DFT results

compound; system; functional; remark; assigned motion's contribution to the vibrational band [%]
α-cristobalite SiO2(101) with 4.9 single silanols per nm²; "band of the Hf-O stretch of OH bonded to Hf (mixed with the bend of OH bonded to Hf; the 2nd highest in wavenumber of 3 such; one mode per cell) at the reacting site before the step Hf-O-H* + InMe3 → Hf-O-InMe2* + CH4 (earlier: HfCl4 binds at O-H and loses Cl as HCl, then H2O replaces the grafted group's Cl with OH, releasing HCl (three times)), 1.6 nm² cell"; r2SCAN+rVV10; less sure, as it couples to atoms that were held; 52